Computed values

According to RPBE//rev-vdW-DF2, the reaction Ru(PhEt)(chd)* → Ru(cyclo[C(CHCH3)CHCHCHCHCH])(chd)* + H* on Ru(0001) precovered with 5.0 O per nm² (1.59 nm² cell, PhEt: ethylbenzene, chd: 1,3-cyclohexadiene) (remark: any barrier to entering the layer is left out) has an apparent activation energy relative to the gas-phase reactant of 1.21 eV.

According to rev-vdW-DF2, the reaction N2H4* → 2 NH2* on Mo(110) precovered with 1.7 PhEt per nm² (1.75 nm² cell, PhEt: ethylbenzene) (remark: this method missed its lab check on clean surfaces' barriers; the search may have missed a lower arrangement of the layer; any barrier to entering the layer is left out) has an apparent activation energy relative to the gas-phase reactant of -0.99 eV.